Simulation summary

Compound  Space group  Case  Theory  Remark  Result
Ti5Si3  P6_3/mcm  randomly distributed substitutional Si on Ti sites, 6.2 per 100 lattice sites, or 10% of the Ti sites  DFT (PBEsol)  -  typical distance from Si to the nearest Si 2.65 Å; typical distance from Si to the nearest Ti 2.53 Å; typical distance from Ti to the nearest Ti 3.00 Å
single tungsten adatom on Ta(110) whose surface layer is a quarter Si  -  -  r²SCAN+rVV10  not checked against measurements; a lower route may have been missed; the adatom is metastable, as it's lower once it enters or rearranges the surface; the added element's arrangement is assumed  hopping diffusion barrier in the easiest direction 1.926 eV
amorphous phase of In-Ga-Zn-O with 2:3:1 cation stoichiometry  -  Ga atom (bonded to 4 O at 1.82 to 1.90 Å) (the lower in coupling of 2 such), defect-free, quenched sample 1  HSE06 on r²SCAN geometries  such values missed their lab check; a learned potential made the glass  quadrupole coupling C_Q of ⁷¹Ga 11.8 MHz
two-atom system of uncharged Ge and Xe in free space  -  lowest electronic state found, head-on collision, by centre-of-mass energy  scalar-relativistic CCSD(T)  not checked against measurements  distance of closest approach (at 1 eV) 2.398 Å; distance of closest approach (at 3 eV) 2.132 Å; distance of closest approach (at 10 eV) 1.810 Å; distance of closest approach (at 30 eV) 1.506 Å; distance of closest approach (at 100 eV) 1.175 Å; distance of closest approach (at 300 eV) 0.911 Å
the gas-phase dissociative ionization e⁻ + ZrCl2(NH2) → ZrCl2⁺ + NH2 + 2 e⁻  -  -  ωB97M-V//ωB97X-D3(BJ)  not checked against measurements  thermochemical threshold energy at 0 K 11.76 eV
amorphous phase of In-Ga-Zn-O with 1:3:6 cation stoichiometry  -  O atom (bonded to 2 Ga and 1 Zn; 3.03 Å from the defect) at an O vacancy (charge 0; the missing O was bonded to 2 Ga and 1 Zn; nearest metals Ga at 1.3 Å, Ga at 1.7 Å, Zn at 2.3 Å, Ga at 3.1 Å and Zn at 3.1 Å)  HSE06 on r²SCAN geometries  such values missed their lab check; a learned potential made the glass  quadrupole coupling C_Q of ¹⁷O 5.58 MHz
thermal ALD cycle Mo(C6H6)2 / purge / H2O / purge for Mo on Mo(321)  -  doses: 10 Pa for 2 s then 100 Pa for 10 s, with 5 s purges  a mean-field microkinetic model on rev-vdW-DF2 (worse than guessing on published processes)  this model missed its lab check; every site acts as a step edge in the model; the precursor already loosens a ligand as it lands; the model has no sink for the precursor's carbon, so any that stays limits growth; no sign that the precursor is stable; saturation is unsure, as dense layers rebuild the surface; rests on which adsorbates are assumed to crowd each other; the precursor may go on decomposing, so the real window may end far lower; the film may be impure  highest temperature of the ALD window (scanned from 50 to 400 °C) 400 °C
clean (0001) surface of ruthenium  -  surface Ru atom (bonded to H and 9 Ru, and to C of the adsorbate; level with the adsorbate-free surface's top heavy atom; one of 2 alike) beside the adsorbed product of the step ZnEt2 → ZnEt* + Et*, coverage 0.99 per nm²  RPBE ΔSCF on r²SCAN+rVV10 geometries  its lab check passed, but had no case like this; the product may have lower forms  core-level Ru 3d5/2 binding energy (from the Fermi level, calibrated to one measured line) 279.79 eV; core-level Ru 3d5/2 binding-energy shift (relative to the substrate's own line) -0.20 eV
ZrO2 (tetragonal, P42/nmc) with [Ge] = 12.5% of cation sites and the dopants filling consecutive cation planes normal to the FE-phase a axis one by one  -  stress-free, Zr28Ge4O64 cell  r²SCAN+rVV10  the tetragonal cell is distorted, and is tetragonal only on average  mean Bader charge of Ge 2.50 e; mean Bader charge of Zr 2.70 e; mean Bader charge of O -1.34 e
O-deficient, N-doped monoclinic HfO2 (P21/c), 3.12% of anion sites holding N and 1.56% of O sites empty for charge neutrality  -  stress-free, Hf32O61N2 cell  r²SCAN+rVV10  -  monoclinic angle 99.4 degrees; volume per cation site 34.36 Å³
gaseous dichlorobis(cyclopentadienyl)titanium (TiCp2Cl2)  -  Cl atom (bonded to Ti; one of 2 alike), isolated molecule  HSE06 ΔSCF on r²SCAN+rVV10 geometries  -  core-level Cl 2p3/2 binding energy (from the vacuum level, calibrated to one measured line) 203.75 eV; core-level Cl 2p3/2 binding-energy shift (relative to Cl bonded to H in gaseous HCl) -3.64 eV
InGaZnO4 in the amorphous phase  -  O atom (bonded to 2 In, 1 Ga and 1 Zn; 3.60 Å from the defect) at an O vacancy holding one H (charge -1; as H on metal; the missing O was bonded to 1 In, 1 Ga and 1 Zn; nearest metals In at 1.8 Å, Zn at 1.9 Å, Ga at 2.1 Å, In at 2.7 Å and In at 3.5 Å)  LAK on r²SCAN geometries  such values missed their lab check; a learned potential made the glass; it may ionize in a larger cell; metals trap two of the electrons, and in HSE06 such forms are almost never as stable as charge +1  quadrupole coupling C_Q of ¹⁷O 1.89 MHz